DFT results

r²SCAN gives EuIrIn4 (space group Pmma) a DOS at E_F with SOC of 0.56 per eV per atom. r²SCAN predicts that TiTa2P (space group Cmcm) has a computed E_gap with SO coupling of 0.00 eV.